DFT results

compound & space group & theory & result \\
\hline
Ba$_2$AlSbTe$_5$ & #36 & r2SCAN+rVV10 & Bader volume averaged over Ba sites 28.5 Å3; Bader volume averaged over Al sites 9.1 Å3; Bader volume averaged over Sb sites 25.4 Å3; Bader volume averaged over Te sites 45.5 Å3 \\
HfZrZn$_6$ & #187 & r2SCAN & Bader volume averaged over Hf sites 15.1 Å3; Bader volume averaged over Zr sites 15.0 Å3; Bader volume averaged over Zn sites 16.1 Å3 \\